DFT results

Calculations on AsBiCd2O6 (Cmc21, orthorhombic) with HSE06 hybrid DFT yield a magnetic moment per atom of 0.00 Bohr magnetons per atom.

Calculations on Na4CuAuSb2 (C2/m) with r2SCAN+rVV10 yield a magnetic moment per atom of 0.00 Bohr magnetons per atom.

Calculations on SbSeI (Pmn21) with optB86b-vdW yield a magnetic moment per atom of 0.00 Bohr magnetons per atom.

Calculations on Ga4SiS4 (I-4) with r2SCAN+rVV10 yield a magnetic moment per atom of 0.00 Bohr magnetons per atom.

Calculations on Te3Zr2 (R3m, rhombohedral) with r2SCAN+D4 (remark: the magnetic order is undecided) yield a magnetic moment per atom of 0.32 Bohr magnetons per atom.

With r2SCAN meta-GGA, we obtain for NaHF2 (I4/mcm) a magnetic moment per atom of 0.00 Bohr magnetons per atom.

With rev-vdW-DF2, we obtain for NNaZn (P63/mmc, hexagonal) a magnetic moment per atom of 0.00 Bohr magnetons per atom.

With r2SCAN meta-GGA, we obtain for Ba2NiSi (Pmmn, orthorhombic) (remark: the magnetic order is undecided) a magnetic moment per atom of 0.07 Bohr magnetons per atom.

With r2SCAN meta-GGA, we obtain for YBiO2(TeO3) (Cm) a magnetic moment per atom of 0.00 Bohr magnetons per atom.

Calculations on Ge2Lu3NiZn3 (P-62m, hexagonal) with r2SCAN meta-GGA yield a magnetic moment per atom of 0.00 Bohr magnetons per atom.

With r2SCAN meta-GGA, we obtain for BaBe2O8P2 (P21/c, monoclinic) a magnetic moment per atom of 0.00 Bohr magnetons per atom.

Calculations on Na2Hg3PbBi4 (P4/mmm) with r2SCAN meta-GGA yield a magnetic moment per atom of 0.00 Bohr magnetons per atom.

Calculations on Cd2In2LaLu (P3m1, trigonal) with r2SCAN meta-GGA yield a magnetic moment per atom of 0.00 Bohr magnetons per atom.

With DFT (PBEsol), we obtain for B4NdRh2Ru2 (P-4, tetragonal) (remark: 4f moments left out) a magnetic moment per atom of 0.00 Bohr magnetons per atom.

Calculations on Br2H2Th (P-3m1, trigonal) with optB86b-vdW yield a magnetic moment per atom of 0.00 Bohr magnetons per atom.

With r2SCAN meta-GGA, we obtain for full-Heusler BiDyPd2 (remark: 4f moments left out) a magnetic moment per atom of 0.00 Bohr magnetons per atom.

Calculations on HgO4Si2 (R-3m, rhombohedral) with r2SCAN meta-GGA yield a magnetic moment per atom of 0.00 Bohr magnetons per atom.

With r2SCAN+rVV10, we obtain for Cs2I5Li3 (C2/m, monoclinic) a magnetic moment per atom of 0.00 Bohr magnetons per atom.

Calculations on GeMgO5Sn (C2/c, monoclinic) with HSE06 hybrid DFT yield a magnetic moment per atom of 0.00 Bohr magnetons per atom.

Calculations on Ba4NaOSb3 (I4/mcm, tetragonal) with r2SCAN+rVV10 yield a magnetic moment per atom of 0.00 Bohr magnetons per atom.

Calculations on Ho2AlSi2 (Immm) with r2SCAN meta-GGA (remark: 4f moments left out) yield a magnetic moment per atom of 0.00 Bohr magnetons per atom.

With r2SCAN+rVV10, we obtain for AsHgNa (Cmcm, orthorhombic) a magnetic moment per atom of 0.00 Bohr magnetons per atom.

With r2SCAN+rVV10, we obtain for As4Li3NaSr4 (P63mc, hexagonal) a magnetic moment per atom of 0.00 Bohr magnetons per atom.

With r2SCAN+U+rVV10, we obtain for lanthanum chromite (LaCrO3) (R-3c, rhombohedral) a magnetic moment per atom of 0.00 Bohr magnetons per atom.